DFT results

Task: estimate the r²SCAN result for ordered EuMg0.5Zn0.5Al3 (space group C222).
Answer: ΔE_mix vs. I-4m2 EuMgAl3 and I-4m2 EuZnAl3 4.019 meV/atom, VRH Poisson's ratio 0.211, polycrystalline longitudinal sound velocity 5.126 km s⁻¹, transverse elastic wave velocity in the polycrystal 3.103 km s⁻¹ and elastic-constant Debye temperature T_D 368.1 K